Task: estimate the GFN1-xTB (tight binding) result for Te(Se)[0] (site 6 of 7) in Pt₃ZrTeSe₇ (space group P3m1) (36-site supercell).
Answer: density of states within about 0.4 eV of the Fermi level 0.576 states/eV per atom

Task: estimate the GAM result for SrSc₂In₃(101) surface (space group P4/mmm) (13.8 Å thin film).
Answer: work function 3.25 eV

Q: What does r²SCAN give for hafnium germanate (HfGeO₄) (space group P4/nbm)?
A: The computed widest gap near the Fermi level is 4.635 eV and the computed gap between filled and empty levels is 4.635 eV.

Q: What does r2SCAN+rVV10 give for a neutral Cs vacancy in Cs2K2HgAs2 (space group R-3m) (28-atom cell) (remark: doubtful)?
A: The net spin moment of the cell is 0.248 μB and the largest spin moment on one atom is 0.019 μB.